First-principles data

monoclinic Li2YSbSe4 (P2/m) by PBEsol => formation energy -1.2 eV per atom
tetragonal Ca4ScGa5O13 (I-4) by r2SCAN => formation energy -2.6 eV per atom
rhombohedral Ca2CdSO6 (R-3) by r2SCAN+D3(BJ) (remark: doubtful: it includes the strain energy of another functional's geometry) => formation energy -2.0 eV per atom
tetragonal NaGaSe2 (I-42d) by r2SCAN+D3(BJ)-ATM => formation energy -1.0 eV per atom
Cu2MgSiS3Te (Cm) by PET-OMat-S (machine-learned potential) => formation energy -0.6 eV per atom
trigonal BaSr2As2 (P-3m1) by PBEsol => formation energy -1.1 eV per atom
hexagonal AgLaSn (P63/mmc) by SevenNet-0 (machine-learned potential) => formation energy -0.6 eV per atom
rhombohedral Ti2Pt2GeC (R3m) by PET-OMAD-S (machine-learned potential) => formation energy -0.1 eV per atom